formula	symmetry	method	remark	heat of formation [eV per atom]
AlGaS$_2$SrTe$_2$	Pnc2	PET-MAD-S 1.6 (machine-learned potential)	-	-1.2
AlPSeZn	R3m	PET-OMat-S (machine-learned potential)	-	-0.7
MgZn2Al3	Cmmm	OFR2	-	0.0
Al$_5$PtTi	P4/mmm	HSE	-	-0.6
ScIrGa2	Cmcm	vdW-DF2	doubtful: it relaxed to a cell whose proportions differ from the given one's by over 8%	-0.6
Sc3InY2N6	P3m1	LDA	doubtful: it includes the strain energy of another functional's geometry	-1.8
AlIn$_4$N$_4$Sb	R3m	r²SCAN	-	-0.2
Ti4Ta4CrMo	P-1	LDA	doubtful: it includes the strain energy of another functional's geometry	0.0
Au$_3$Ni	P4/mmm	MACE-MPA-0 (machine-learned potential)	-	0.0
ClO$_3$ScSr$_2$	P4/nmm	LDA	doubtful: it includes the strain energy of another functional's geometry	-3.4
trigonal HfWNbC$_{3}$	P3m1, #156	WC	doubtful: it includes the strain energy of another functional's geometry	0.0
Au$_3$In	Pm$\bar{3}$m	r2SCAN+rVV10	-	-0.1
Hf$_4$Nb$_4$Ni$_3$Pd	I4mm	WC	doubtful: it includes the strain energy of another functional's geometry	-0.3
Al$_4$Hf$_6$NbTa	C2/m	r2SCAN+SOC	doubtful: it includes the strain energy of another functional's geometry	-0.3
C$_4$NbSi$_3$	R3m	r²SCAN	-	-0.1
MoNbTaW	F$\bar{4}$3m	SCAN	doubtful: it includes the strain energy of another functional's geometry	-0.1
Cd$_2$HgMgTe$_4$	Amm2	LDA	-	-0.4
HfO$_6$Sr$_2$Zr	Cm	SCAN+rVV10	-	-3.6
Ga$_2$OTi$_6$	P$\bar{3}$m1	GGA-PBEsol	-	-1.0
Mo2RuAl	Immm	MS0	-	-0.3
Cd$_3$Se$_4$Zn	Amm2	r2SCAN+SOC	doubtful: it includes the strain energy of another functional's geometry	-0.8
Al$_4$BrClI$_2$Te$_4$	P1	PBEsol+D3(BJ)	doubtful: it includes the strain energy of another functional's geometry	-0.7
AgF$_6$Te	Fm$\bar{3}$m	GGA-PBEsol	-	-1.8
TaTi$_2$W$_3$	P3m1	GGA-PBEsol	-	-0.1
S$_2$Sb$_2$Te	R$\bar{3}$m	PBEsol+D3	-	-0.3
C$_4$HgMgN$_4$S$_4$	I$\bar{4}$	rVV10	doubtful: it includes the strain energy of another functional's geometry	-0.2
CuPtTaZn	F$\bar{4}$3m	LDA	doubtful: it includes the strain energy of another functional's geometry	-0.3
double perovskite strontium aluminum niobate	-	MACE-MPA-0+D3(BJ) (machine-learned potential)	-	-3.2
AsCuOSi	R3m	TPSS	doubtful: it includes the strain energy of another functional's geometry	-0.6
CdI$_6$RhTl	P312	LDA	doubtful: it includes the strain energy of another functional's geometry	-0.7
As$_2$GaIn$_4$P$_3$	R3m	AM05	doubtful: it includes the strain energy of another functional's geometry	-0.2
NbRh$_4$Ta$_3$	I4/mmm	r²SCAN	-	-0.5